First-principles data

Crystal & Space group & Case & Theory & Calculated E_gap [eV] \\
\hline
RbSeO₂F & P2₁/m & - & DFT-PBEsol & 3.31 \\
PbBi₂S₄ & R-3m & (0001) in-plane biaxial strain of -3% & hybrid DFT (HSE06) & 1.43 \\
InAl3P3Sb & Pmm2 & on the lattice of InAl3P3As & DFT-PBEsol & 0.68 \\
ZrPtSSe₃ & Cm & - & HSE06+D3 & 1.17 \\
C₄H₅N₃O₂ & P1 & pressure: 4.5 GPa & SCAN+rVV10 & 2.10 \\
ordered SnTe₀.₂₅S₁.₇₅ & P3m1 & biaxially strained by +3% in the (0001) plane, cell otherwise fixed & HSE06+D3(BJ) & 1.62 \\
CS₂ & Pa-3 & pressure: 1.5 GPa & PBEsol+D3(BJ) & 2.83 \\
HfTaTeSSe₂ & Pm & (001) in-plane biaxial strain of -1.2% & HSE12 & 0.00 \\